r2SCAN meta-GGA predicts that C14 YMg2 (P63/mmc) has a Drude plasma frequency calculated with r2SCAN of 3.30 eV, a r2SCAN resistivity of a square wire of width 8 nm at 300 K of 54.8 micro-ohm cm, an electrical resistivity due to phonon scattering at 77 K, calculated with Ziman's formula and the r2SCAN functional of 7.17 micro-ohm cm, a phonon-limited (1/ρ)(dρ/dT) at T = 300 K from r2SCAN of 0.35 % per K, an electron mean free time in the Drude model at 300 K of 11.2 fs and a r2SCAN electrical resistivity anisotropy ratio (max/min) of 1.23.